Q: What does r²SCAN+rVV10 give for Tl2PdBrCl3 (Amm2)?
A: The elastic modulus c44 is 13.0 GPa, the elastic modulus c55 is 10.3 GPa and the elastic modulus c66 is 10.0 GPa.